According to PBEsol, a neutral vacant aluminum site (next to 3 As and 1 Sb) in ordered Ga0.5Al0.5As0.5Sb0.5 (P3m1, #156) (36-atom host supercell) has a computed gap between the highest occupied and lowest unoccupied levels of 0.000 eV.
At the PBE0 level, LiO6Pb2Sc (R3, #146) shows a computed gap between the highest occupied and lowest unoccupied levels of 3.064 eV.
At the LDA level, a substitutional phosphorus impurity at the sulfur site in N2NiS2 (C2/m, #12) (25% P substitution) (remark: doubtful: it relaxed to a cell whose proportions differ from the given one's by over 8%) shows a computed gap between the highest occupied and lowest unoccupied levels of 0.000 eV.
At the LDA level, a neutral vacant sulfur site (next to 1 Cd and 3 Zn) in Cd2S3Te3Zn4 (P3m1, #156) (48-atom host supercell) shows a computed gap between the highest occupied and lowest unoccupied levels of 0.000 eV.
At the HSE06 level, a substitutional aluminum impurity at the germanium site (site 7 of 11) in ordered Sn0.125Ge0.6875Si0.1875 (Pm, #6) (on 1 of 22 sublattice sites) shows a computed gap between the highest occupied and lowest unoccupied levels of 0.000 eV.
At the HSE06 level, a substitutional germanium impurity at the gallium site (site 4 of 4) in Bi4CdGa4S (Cm, #8) (on 1 of 12 sublattice sites) shows a computed gap between the highest occupied and lowest unoccupied levels of 0.000 eV.
According to TM, a neutral vacant silicon site (site 2 of 7) in ordered Sn0.25Ge0.3125Si0.4375 (P3m1, #156) (48-atom host supercell) (remark: doubtful: the moment doesn't fit the electron count, so bands are partly filled on this k-mesh) has a computed gap between the highest occupied and lowest unoccupied levels of 0.000 eV.
At the PBEsol level, Pb substituting for Mg in CaMgP (I4/mmm) (1 in 10) shows a computed gap between the highest occupied and lowest unoccupied levels of 0.000 eV.
At the r²SCAN level, AgF6FeK (C2, #5) shows a computed gap between the highest occupied and lowest unoccupied levels of 1.044 eV.
At the HSE06 level, Ag substituting for Cd (site 1 of 2) in Mg2CdZnO4 (Pm) (1 in 4) shows a computed gap between the highest occupied and lowest unoccupied levels of 1.106 eV, a total magnetic moment per cell of 1 μ_B and a maximum spin magnetic moment on a single atom of 0.403 μ_B.
According to PBEsol, a neutral native phosphorus interstitial in ordered In0.375Ga0.25Al0.375P (Pm, #6) (32-atom host supercell) has a computed gap between the highest occupied and lowest unoccupied levels of 0.000 eV.
According to HSE06, wurtzite-stannite CZTS has a computed gap between the highest occupied and lowest unoccupied levels of 1.339 eV.
According to SOGGA, a neutral vacant gallium site (site 3 of 6) in Ga6InSb7 (P1, #1) (28-atom host supercell) has a computed gap between the highest occupied and lowest unoccupied levels of 0.000 eV.
At the SCAN+rVV10 level, the neutral oxygen interstitial in ordered SnS0.2Te0.8 (C2/m, #12) (30-atom host supercell) shows a computed gap between the highest occupied and lowest unoccupied levels of 0.000 eV.
According to LAK, NiO6PtSr2 (R-3, #148) has a computed gap between the highest occupied and lowest unoccupied levels of 0.123 eV.
According to r²SCAN, the neutral nitrogen interstitial in FeSb4 (C2221, #20) (30-atom host supercell) has a computed gap between the highest occupied and lowest unoccupied levels of 0.166 eV.
At the HISS level, a substitutional lead impurity at the thallium site in Cs2Se4TlV (I-42m, #121) (on 1 of 4 sublattice sites) shows a computed gap between the highest occupied and lowest unoccupied levels of 1.758 eV, a total magnetic moment per cell of 1 μ_B and a maximum spin magnetic moment on a single atom of 1.041 μ_B.
At the DD-RSH-CAM level, a substitutional silicon impurity at the tungsten site in wolframite-type magnesium tungstate (P2/c, #13) (on 1 of 4 sublattice sites) shows a computed gap between the highest occupied and lowest unoccupied levels of 4.303 eV, a total magnetic moment per cell of 2 μ_B and a maximum spin magnetic moment on a single atom of 0.739 μ_B.
At the HSE06 level, a substitutional silver impurity at the mercury site (site 1 of 2) in BCuHg2S4 (I-4, #82) (on 1 of 8 sublattice sites) shows a computed gap between the highest occupied and lowest unoccupied levels of 0.000 eV.
According to HSE06, a substitutional bromine impurity at the tellurium site (3-fold site) in Sb4Te3 (R-3m, #166) (on 1 of 12 sublattice sites) has a computed gap between the highest occupied and lowest unoccupied levels of 0.000 eV.
According to PBEsol, a neutral vacant indium site (site 1 of 3) in GaIn5Sb6 (P1, #1) (36-atom host supercell) has a computed gap between the highest occupied and lowest unoccupied levels of 0.000 eV.
At the HSE06 level, a substitutional selenium impurity at the chlorine site in Cl6CsV (F-43m, #216) (on 1 of 24 sublattice sites) shows a computed gap between the highest occupied and lowest unoccupied levels of 1.001 eV, a total magnetic moment per cell of 1 μ_B and a maximum spin magnetic moment on a single atom of 1.043 μ_B.
According to PBEsol, a substitutional rhenium impurity at the copper site in chalcopyrite copper gallium diselenide (on 1 of 8 sublattice sites) has a computed gap between the highest occupied and lowest unoccupied levels of 0.000 eV.
According to HSE06, a substitutional bismuth impurity at the tellurium site (next to 4 Hg) in ordered Cd0.2Hg0.8Se0.4Te0.6 (F222, #22) (on 1 of 9 sublattice sites) has a computed gap between the highest occupied and lowest unoccupied levels of 0.000 eV.